When isolated Nb atom on substrate-free 1T-PtS2 single layer with a cross-layer S vacancy pair on nearest-neighbour top and bottom sites (at its deepest site) is calculated with r2SCAN+rVV10 (remark: at its deepest site the atom has taken the place of one Pt, which it pushed off; a lower state that displaces an atom of the sheet isn't counted), the out-of-plane distance from the center plane of the sheet is 0.19 Å, the net Bader charge of Nb is 1.85 e, the Hirshfeld spin moment of Nb is 0.05 Bohr magnetons, the N↑ − N↓ is 1 Bohr magnetons, the shortest niobium–platinum distance is 2.40 Å and the shortest niobium–sulfur distance is 2.42 Å.
We ran r2SCAN+rVV10 on one Br atom on freestanding graphene bearing a divacancy whose 4 pore-rim carbon atoms have been exchanged for O (where it lands) and found that its vertical distance from the central plane of the sheet is 2.72 Å, its net Bader charge of bromine is -0.57 e, its μ_Br (PAW sphere) is 0.00 Bohr magnetons, its closest Br···C contact distance between guest and sheet is 2.61 Å, its largest shift in position of a sheet atom is 0.14 Å and its total m_spin is 0.00 Bohr magnetons.
When one F atom on free-standing graphene with a Stone-Wales defect (where it lands) is calculated with r2SCAN+rVV10, the vertical distance from the central plane of the sheet is 1.94 Å, the net Bader charge of fluorine is -0.62 e, the μ_F (PAW sphere) is 0.00 Bohr magnetons, the closest F···C contact distance between guest and sheet is 1.45 Å, the largest shift in position of a sheet atom is 0.68 Å and the total m_spin is 0.00 Bohr magnetons.
When a single Cd adatom on freestanding monolayer graphene with a divacancy edged by 4 alternating N and O dopants (where it lands) is calculated with r2SCAN+rVV10 (remark: this method missed its lab check), the out-of-plane distance from the center plane of the sheet is 1.52 Å.
When one Br atom on a free-standing trigonal-prismatic (1H) WS2 monolayer with one missing S in each face at the closest possible spacing (where it lands) is calculated with r2SCAN+rVV10, the vertical distance from the central plane of the sheet is 1.96 Å, the net Bader charge of bromine is -0.39 e, the μ_Br (PAW sphere) is 0.00 Bohr magnetons, the closest Br···W contact distance between guest and sheet is 2.58 Å, the largest shift in position of a sheet atom is 0.23 Å and the total m_spin is 1 Bohr magnetons.
When one Si atom on free-standing graphene with a six-atom hole (one ring) whose 6 rim atoms each carry one F (where it lands) is calculated with r2SCAN+rVV10, the vertical distance from the central plane of the sheet is 1.85 Å, the net Bader charge of silicon is 1.11 e, the μ_Si (PAW sphere) is 0.00 Bohr magnetons, the closest Si···C contact distance between guest and sheet is 1.82 Å, the largest shift in position of a sheet atom is 0.48 Å and the total m_spin is 0.00 Bohr magnetons.
We ran r2SCAN+rVV10 on single Cs adatom on a free-standing pristine GaSe monolayer (where it lands) (remark: this method missed its lab check) and found that its out-of-plane distance from the center plane of the sheet is 5.16 Å.
We ran r2SCAN+rVV10 on one Cd atom on a free-standing 1H-MoTe2 monolayer with a top-bottom Te vacancy pair at the closest possible separation (at the transition state for passing through) and found that its out-of-plane distance from the center plane of the sheet is 1.33 Å, its net Bader charge of Cd is 0.17 e, its Hirshfeld spin moment of Cd is 0.06 Bohr magnetons, its N↑ − N↓ is 2 Bohr magnetons, its shortest cadmium–molybdenum distance is 2.76 Å and its deformation energy, E_def, of the 2D sheet is 2.41 eV.
When one Sr atom on free-standing graphene with a divacancy whose 4 rim atoms are replaced by N and O in turn (where it lands) is calculated with r2SCAN+rVV10 (remark: this method missed its lab check), the out-of-plane distance from the center plane of the sheet is 1.46 Å.
We ran r2SCAN+rVV10 on one B atom on free-standing monolayer 1H-WS2 with two S vacancies, one in each face and as close as they can be (where it lands) and found that its vertical distance from the central plane of the sheet is 0.88 Å, its net Bader charge of boron is -0.59 e, its μ_B (PAW sphere) is 0.07 Bohr magnetons, its closest B···W contact distance between guest and sheet is 2.02 Å, its largest shift in position of a sheet atom is 0.26 Å and its total m_spin is 1 Bohr magnetons.
We ran r2SCAN+rVV10 on one chlorine atom on suspended defect-free monolayer 1H-MoS2 (at the transition state for passing through) (remark: bonds of the sheet break open; new bonds form within the sheet) and found that its vertical distance from the central plane of the sheet is 0.76 Å, its net Bader charge of chlorine is -0.54 e, its μ_Cl (PAW sphere) is 0.03 Bohr magnetons, its closest Cl···Mo contact distance between guest and sheet is 2.39 Å, its largest shift in position of a sheet atom is 1.42 Å and its membrane deformation energy is 9.25 eV.
We ran r2SCAN+rVV10 on one Se atom on free-standing monolayer 1H-WSe2 with two Se vacancies, one in each face and as close as they can be (where it lands) and found that its vertical distance from the central plane of the sheet is 1.83 Å, its net Bader charge of selenium is -0.56 e, its μ_Se (PAW sphere) is 0.00 Bohr magnetons, its closest Se···W contact distance between guest and sheet is 2.50 Å, its largest shift in position of a sheet atom is 0.19 Å and its total m_spin is 0.00 Bohr magnetons.
We ran r2SCAN+rVV10 on one Si atom on free-standing monolayer hexagonal BN containing one divacancy (at its deepest site) (remark: bonds of the sheet break open) and found that its vertical distance from the central plane of the sheet is 0.00 Å, its net Bader charge of silicon is 2.25 e, its μ_Si (PAW sphere) is 0.00 Bohr magnetons, its closest Si···N contact distance between guest and sheet is 1.77 Å, its closest Si···B contact distance between guest and sheet is 2.08 Å and its largest shift in position of a sheet atom is 0.62 Å.